Calculated properties

formula, space group, system, method, remark, result
hexagonal germanium(IV) oxide, -, "yttrium substitutional on germanium adjacent to a silicon substitutional on germanium, charge 0, spin 1/2, about C1 symmetry, nucleus: Ge with 4 O at 1.70 to 1.77 Å, 4.04 Å from the atom with the most spin", hybrid DFT (HSE06), "a lower, rearranged state exists", quadrupole coupling eQVzz/h of ⁷³Ge 32.5 MHz; field-gradient asymmetry η 0.55; net spin on the atom (in its Voronoi cell) 0.000 electrons; net d spin on the atom (in its PAW sphere) 0.001 electrons
C, Fd-3m, "Ge on C's site next to N on C's site, charge 0, spin 1/2, about Cs symmetry, nucleus: Ge with 1 N at 1.73 Å and 3 C at 1.77 to 1.79 Å, part of the defect, 2.69 Å from the atom with the most spin", hybrid DFT (HSE06), -, quadrupole coupling eQVzz/h of ⁷³Ge -52.0 MHz; field-gradient asymmetry η 0.04; net spin on the atom (in its Voronoi cell) 0.001 electrons; net p spin on the atom (in its PAW sphere) -0.003 electrons; net d spin on the atom (in its PAW sphere) 0.001 electrons